DFT results

compound & space group & functional & result \\
\hline
CaMg₃La₂Ir₄ & #21 & SCAN & D(E) averaged from about 0.2 eV below to about 0.2 eV above EF 0.410 states/eV per atom \\
Sn₃WSe₈ & #166 & rev-vdW-DF2 & theoretical band gap Eg 0.00 eV \\